Calculated properties

Crystal, Space group, Case, Theory, Remark, Result
Pt2CuIn, "Pmmm, no. 47", -, SCAN+rVV10, -, density of states within about 0.2 eV of the Fermi level 0.258 states/eV per atom; mean Fermi velocity 9.166 10⁵ m/s; energy relative to the I4/mmm structure 45.63 meV/atom
YGaCO, "R-3m, no. 166", -, DFT (LDA), -, calculated band gap 0.89 eV
PbRuTeO6, "P312, no. 149", at 10 gigapascals, MACE-MPA-0 (machine-learned potential), -, lowest optical phonon at the zone centre (negative if imaginary) 76.64 cm⁻¹
MgVGe, "P4/nmm, no. 129", at 4 gigapascals, DFT-r2SCAN, -, lattice constant a 3.777 Å; lattice constant c 6.728 Å; density 5.117 g/cm³; mean distance to the nearest neighbour 2.605 Å; shortest distance from V to its first shell of neighbours 2.553 Å; longest distance from V to its first shell of neighbours 2.976 Å
LaAuGa2, "R-3m, no. 166", (0001) in-plane biaxial strain of +3%, DFT-r2SCAN, without LO-TO splitting, highest zone-center phonon 161 cm⁻¹
YSeF (yttrium fluoroselenide), "P-6m2, no. 187", -, DD-RSH-CAM+SOC, -, calculated band gap 2.56 eV
TaRuN2, "Pmma, no. 51", -, DFT-HSE06, doubtful: it includes the strain energy of another functional's geometry, formation energy -0.35 eV per atom
ordered PbS0.5Se0.5, "I41/amd, no. 141", -, DFT-HSE06, -, formation energy -0.58 eV per atom
SrMgC2O6, R-3, +1% biaxial strain in the (0001) plane, HSE06+BSE, -, binding energy of the lowest direct exciton 3.096 eV; energy of the lowest bright exciton 6.404 eV; refractive index at 589 nm with excitons 1.704
RbKTl2BrCl3, Pm, -, DFT-PBEsol, -, static dielectric constant 11.7
Ba2CuAg, "R3m, no. 160", -, DFT-PBEsol, without LO-TO splitting, highest zone-center phonon 152 cm⁻¹
NbNiGe, "P63mc, no. 186", -, DFT-r2SCAN, -, "resistivity times mean free path, ρλ (along c) 8.985 10⁻¹⁶ Ω m²"